With an independent-particle absorption spectrum (r²SCAN+D4, shifted to HSE06's gap), we obtain for trigonal bismuth telluroiodide (BiTeI) (No. 156) (gap: HSE06, wavelength: 589, thickness: 500) a computed absorption onset relative to the band gap of 0.08 eV, a difference in optical absorption threshold between polarizations of 0.04 eV, an α at λ = 589 nm of 7.12 per μm and a theoretical maximum solar cell efficiency for a film 500 nm thick of 25.3 %. With HSEsol, we obtain for hexagonal Ba2SrAg3P3 (No. 189) a computed energy gap of 0.3 eV. With DFT-r2SCAN, we obtain for orthorhombic K2Au2Sn (No. 43) a density ρ of 6.31 g/cm^3, an E_hull (compound itself excluded from the hull) of -27 meV/atom and a cohesive energy of 2.77 eV/atom. Calculations on tetragonal K2SrTa2O7 (No. 139) with r²SCAN+rVV10 yield a bulk elastic modulus of 117 GPa. Calculations on Rb2WO4 (P-3m1) with DFT-PBE yield a formation energy per atom of -2.2 eV/atom. With DFT-HSE06, we obtain for CsCuTe (P63/mmc) a V/N of 34 Å³/atom. With DFT-r2SCAN, we obtain for monoclinic CuMnSeI (No. 9) a formation energy per atom of -0.5 eV/atom. With r²SCAN+rVV10, we obtain for rhombohedral Bi2Sn3I6 (No. 166) a net magnetization of 0.0 Bohr magnetons per atom. With DFT-HSE06, we obtain for tavorite-type basic ferric sulfate a computed min. direct gap of 3.90 eV. Calculations on K3AlSb2O6 (P-3m1) with DFT-r2SCAN yield a net magnetization of 0.0 Bohr magnetons per atom. With DFT-r2SCAN, we obtain for orthorhombic CoAsTe (No. 61) a V/N of 18 Å³/atom. Calculations on tetragonal Mn3Rh (No. 139) with DFT-r2SCAN yield a highest magnetic moment on any atom of 3.89 μ_B, a magnetization of 0.04 T, a modulus of the electron spin polarization P(E_F) of 7 % and an energy gain of the FM state over the most stable alternative spin configuration of -343 meV per magnetic atom. Measurements on Mn3Rh (cubic, Pm-3m) find an ordered moment of 3.5 μB (for Mn, 4.2 K).